Cl interstitial defect in amorphous InGaZnO4, cooling rate = 3 K/ps, averaged over sites by HSE06 (relaxed in HSE06) (remark: a learned potential made the glass; not checked against measurements; a lower hop is often missed; one hop doesn't show how mobile it is) -> lowest barrier to a single site-to-site hop of Cl, q = -1 1.15 eV